1. a free-standing (010) film of 3 cation layers cut from monoclinic (P21/c) HfO2, bare: one-shot HSE06 on r2SCAN+rVV10 orbitals and geometries (remark: not checked against measurements; it may have no barrier to the lower form; only metastable; the k-mesh can miss a band edge) ionisation energy (mean of both faces) 8.46 eV, mean electron affinity of the two faces 3.38 eV, calculated band gap (counting any surface states) 5.07 eV
2. free-standing HfO2 slab (parent phase: monoclinic P21/c, orientation: (001), cation layers: 6), 2×1 cell, bare, doped with 2 La for Hf and 1 O vacancy per 53 Å² cell, dopants in the middle layers: r2SCAN+rVV10 (remark: not checked against measurements; the doped film is only metastable; the k-mesh can miss a band edge) ionization energy of the surface with the higher vacuum level 7.43 eV, ionization energy (IE) on the side with the lower vacuum energy 6.81 eV, χ (face with higher E_vac) 3.78 eV, electron affinity of the surface with the lower vacuum level 3.17 eV, calculated band gap (counting any surface states) 3.64 eV
3. substrate-free GeO2 film (tetragonal rutile, P42/mnm) with (101) orientation and 6 layers of cations, 2 by 1 cell, each surface having taken up 1 NH3 for every 46 Å²: one-shot HSE06 on r2SCAN+rVV10 orbitals and geometries (remark: not checked against measurements; sensitive to the arrangement of H; the k-mesh can miss a band edge) ionisation energy (mean of both faces) 6.84 eV, mean electron affinity of the two faces 3.73 eV, calculated band gap (counting any surface states) 3.11 eV
4. a free-standing (100) film of 6 cation layers cut from polar orthorhombic (Pca21) ZrO2, polar axis c, with 2 NH3 taken up on each face per 26 Å² cell: HSE06 on r2SCAN+rVV10 geometries (remark: this method missed its lab check; sensitive to the arrangement of H; the k-mesh can miss a band edge) ionization energy from the bulk VBM averaged over both surfaces 4.99 eV
5. free-standing Hf0.5Zr0.5O2 slab (parent phase: monoclinic P21/c, orientation: (101), cation layers: 12), layered order with Hf and Zr each on every other plane, no surface passivation: r2SCAN+rVV10 (remark: the same calculation in HSE06 missed its lab check; the k-mesh can miss a band edge) ionization energy from the bulk VBM averaged over both surfaces 6.20 eV
6. a free-standing (001) film of 6 cation layers cut from anatase (I41/amd) TiO2, bare: one-shot HSE06 on r2SCAN+rVV10 orbitals and geometries (remark: this method missed its lab check; the k-mesh can miss a band edge) ionization energy from the bulk VBM averaged over both surfaces 7.92 eV
7. substrate-free film of 9 cation planes cut parallel to (100) from a halite-type GaN crystal (Fm-3m), clean slab: r2SCAN+rVV10 (remark: not checked against measurements; the k-mesh can miss a band edge) ionisation energy (mean of both faces) 4.82 eV, mean electron affinity of the two faces 4.31 eV, calculated band gap (counting any surface states) 0.51 eV
8. free-standing (01-11) film of 6 cation layers cut from hexagonal (P-3m1) La2O3, indexed on a 3.9 × 3.9 × 6.1 Å cell, 2×1 cell, with 1 × (O replaced by 2 F) on each face per 55 Å² cell: one-shot HSE06 on r2SCAN+rVV10 orbitals and geometries (remark: not checked against measurements; the k-mesh can miss a band edge) ionisation energy (mean of both faces) 6.60 eV, mean electron affinity of the two faces 1.11 eV, calculated band gap (counting any surface states) 5.49 eV